First-principles data

Within r2SCAN, the (001) face of Pd6AuZn2 (Fmmm) (12.0 Å slab) is found to have a surface energy of 1.7 J/m2. The (010) surface of CdHg4SeTe4 (Imm2) (9.1 Å film) was studied in r2SCAN, where its surface energy equals 0.2 J/m2. The (100) face of Ni3Sb (I4/mmm) (9.2 Å slab) was studied in PET-OMat-S (machine-learned potential), where its surface energy equals 1.6 J/m2. The (110) face of GaTaO4 (Pnc2) (8.5 Å slab) was studied in OFR2 (remark: doubtful: it includes the strain energy of another functional's geometry), where its surface energy equals 1.5 J/m2. Within rev-vdW-DF2, the (11-20) face of Hf2CSe (P63/mmc) (5.1 Å slab) (remark: doubtful: it includes the strain energy of another functional's geometry) is found to have a surface energy of 2.4 J/m2. Within PBEsol, the (110) surface of ScAg8 (I4/mmm) (6.1 Å film) is found to have a surface energy of 1.0 J/m2. Within r2SCAN, the (110) face of TiNiCuAl (F-43m) (6.2 Å slab) is found to have a surface energy of 2.0 J/m2. Within PBEsol, the (100) surface of Ti6RhCu (I4/mmm) (8.5 Å film) is found to have a surface energy of 2.1 J/m2. The (110) surface of AgZn2Ga (P4/mmm) (9.6 Å film) was studied in MACE-MPA-0 (machine-learned potential), where its surface energy equals 0.4 J/m2. Within N12, the (010) surface of Ta5Co (Cmmm) (13.3 Å film) (remark: doubtful: it includes the strain energy of another functional's geometry) is found to have a surface energy of 2.8 J/m2. The (11-20) face of MoNi2Si3 (R3m) (3.7 Å slab) was studied in PBEsol, where its surface energy equals 1.9 J/m2. The (010) face of CdGaNO (Pca21) (13.8 Å slab) was studied in HSE06, where its surface energy equals 0.9 J/m2. Within HSE06, the (110) surface of Ni3Fe (P4/mmm) (3.5 Å film) (remark: doubtful: it includes the strain energy of another functional's geometry) is found to have a surface energy of 1.7 J/m2. Within AM05, the (110) face of Zr5Rh4Cu (P4/mmm) (4.6 Å slab) (remark: doubtful: it includes the strain energy of another functional's geometry) is found to have a surface energy of 1.8 J/m2. The (11-20) face of InB2P2As (P3m1) (7.0 Å slab) was studied in PET-OMAD-S (machine-learned potential), where its surface energy equals 0.6 J/m2. Within HSE06, the (100) surface of MgPb4Se5 (C2/m) (12.2 Å film) is found to have a surface energy of 0.3 J/m2.